Computed values

bare Mo(110), tetrakis(dimethylamido)hafnium adsorbed on a full inhibitor layer of butanal (bound by butanal → C4H7O* + ½ H2; 5.9 per nm²), 1.54 nm² cell / r²SCAN+rVV10 / minimum interatomic distance between N of the adsorbed molecule and H of the inhibitor layer 2.63 Å / height of the precursor's Hf relative to the undisturbed layer's topmost non-H atom 3.2 Å / net Bader charge of the adsorbed molecule 0.01 e
a-HfO₂ with an OH site density of 6.7 sites/nm², tetrakis(dimethylamido)hafnium adsorbed on a full inhibitor layer of (dimethylamino)trimethylsilane (bound by SiMe3(NMe2) + H* → SiC3H9* + C2H7N; 2.5 per nm²), 1.19 nm² cell / r²SCAN+rVV10 (remark: one patch of a glass that a learned potential made) / minimum interatomic distance between N of the adsorbed molecule and H of the inhibitor layer 2.48 Å / height of the precursor's Hf relative to the undisturbed layer's topmost non-H atom 0.6 Å / net Bader charge of the adsorbed molecule 0.01 e
bare W(110), tetrakis(ethylmethylamido)hafnium adsorbed on a full inhibitor layer of butylphosphonic acid (bound by BuPO3H2 → PC4H10O3* + ½ H2; 5.4 per nm²), less one molecule per cell,, 1.48 nm² cell / r²SCAN+rVV10 (remark: the reference layer relaxed to a lower form) / minimum interatomic distance between N of the adsorbed molecule and H of the inhibitor layer 2.45 Å / height of the precursor's Hf relative to the undisturbed layer's topmost non-H atom 3.3 Å / net Bader charge of the adsorbed molecule 0.02 e
clean Cu(111), tetrakis(dimethylamido)hafnium adsorbed on a full inhibitor layer of trichloro(propyl)silane (bound by Si(nPr)Cl3 → SiC3H7Cl2* + Cl*; 2.0 per nm²), 1.48 nm² cell / r²SCAN+rVV10 / minimum interatomic distance between N of the adsorbed molecule and H of the inhibitor layer 2.61 Å / height of the precursor's Hf relative to the undisturbed layer's topmost non-H atom 2.7 Å / net Bader charge of the adsorbed molecule 0.04 e